Calculated properties

* SiC, N migration by the vacancy mechanism, 4H, on C's site, paired with a vacancy of C, charge -1: RPA+ on r²SCAN's orbitals (remark: this method missed its lab check) migration barrier (within the (0 0 1) plane) 3.86 eV
* corundum Al₂O₃, interstitial H (Hᵢ) diffusion, -1 charge state: RPA+ on HSE06's orbitals (remark: this method missed its lab check) migration barrier (in all three dimensions) 1.49 eV
* monoclinic HfO₂, interstitial Cu (Cuᵢ) diffusion, +1 charge state: DFT-r2SCAN (remark: this method missed its lab check) migration barrier (within the (1 0 0) plane) 1.86 eV
* ordered zinc blende Si₀.₅Ge₀.₅, interstitial Cu (Cuᵢ) diffusion, +1 charge state: RPA+ on r²SCAN's orbitals (remark: The lowest form's or the saddle's largest moves, in the smaller cell and then in HSE06, add up to over 0.8 Å, so HSE06's value is less sure) migration barrier (in all three dimensions) 0.12 eV